- rhodium silicide (Pnma), Mo_{Si}, element-rich limits at μi = μi(pure element) or where a vacancy formation energy reaches zero, other compounds neglected: PBEsol on r2SCAN geometries (remark: not checked against measurements) solution energy of Mo under Rh-rich conditions, relative to bulk Mo 2.06 eV, solution energy of Mo under Si-rich conditions, relative to bulk Mo 3.83 eV